{"compound": "WC-type ZrTe", "system": "Mn dopant on a Zr site, on 1 of 18 sublattice sites", "method": "PBEsol+DMFT", "largest long-lived d-shell local moment in the paramagnetic state [μB]": 3.792, "largest equal-time local magnetic moment of any d shell [μB]": 3.880}
{"compound": "BaSrRhH₅", "space_group": "Imm2, orthorhombic", "method": "PBEsol+DMFT", "largest long-lived d-shell local moment in the paramagnetic state [μB]": 0.000, "largest equal-time local magnetic moment of any d shell [μB]": 1.019}
{"compound": "FeNi₃", "space_group": "Fmmm, orthorhombic", "method": "PBEsol+DMFT", "largest long-lived d-shell local moment in the paramagnetic state [μB]": 2.511, "largest equal-time local magnetic moment of any d shell [μB]": 2.738}
{"compound": "Mn₆GeSi", "space_group": "P4/mmm, tetragonal", "method": "PBEsol+DMFT", "largest long-lived d-shell local moment in the paramagnetic state [μB]": 2.661, "largest equal-time local magnetic moment of any d shell [μB]": 3.075}
{"compound": "La₃TiAlS₇", "space_group": "P6₃, hexagonal", "system": "Si dopant on an Al site, on 1 of 4 sublattice sites", "method": "PBEsol+DMFT", "largest long-lived d-shell local moment in the paramagnetic state [μB]": 1.687, "largest equal-time local magnetic moment of any d shell [μB]": 2.072}
{"compound": "layered perovskite Rb₂NiF₄", "method": "PBEsol+DMFT", "largest long-lived d-shell local moment in the paramagnetic state [μB]": 1.930, "largest equal-time local magnetic moment of any d shell [μB]": 1.948}
{"compound": "MgCo₃Al₂", "system": "thin film exposing the (110) face, roughly 8 Å in thickness, outermost Al sites occupied by In", "method": "PBEsol+DMFT", "largest long-lived d-shell local moment in the paramagnetic state [μB]": 0.601, "largest equal-time local magnetic moment of any d shell [μB]": 1.443, "quasiparticle mass enhancement": 1.885}
{"compound": "GeSe2", "space_group": "I-42d", "system": "Pd substituting for Ge, 1 in 16", "method": "PBEsol+DMFT", "largest long-lived d-shell local moment in the paramagnetic state [μB]": 0.153, "largest equal-time local magnetic moment of any d shell [μB]": 0.836}
{"compound": "Ti3VCN3", "space_group": "R3m", "method": "PBEsol+DMFT", "largest long-lived d-shell local moment in the paramagnetic state [μB]": 0.302, "largest equal-time local magnetic moment of any d shell [μB]": 1.821, "quasiparticle mass enhancement": 1.264}
{"compound": "beta-Mn-type Mo₃Al₂C", "system": "Ag dopant on a Mo site, on 1 of 12 sublattice sites", "method": "PBEsol+DMFT", "largest long-lived d-shell local moment in the paramagnetic state [μB]": 0.158, "largest equal-time local magnetic moment of any d shell [μB]": 1.768}
{"compound": "V₈N", "space_group": "P4₂/mnm, tetragonal", "system": "(100) surface plane, thickness t = 4.3 Å", "method": "PBEsol+DMFT", "largest long-lived d-shell local moment in the paramagnetic state [μB]": 0.673, "largest equal-time local magnetic moment of any d shell [μB]": 2.083, "quasiparticle mass enhancement": 1.563}
{"compound": "MnNi₃", "space_group": "P6₃/mmc, hexagonal", "system": "(0001) surface plane, thickness t = 4.0 Å", "method": "PBEsol+DMFT", "largest long-lived d-shell local moment in the paramagnetic state [μB]": 3.850, "largest equal-time local magnetic moment of any d shell [μB]": 3.943}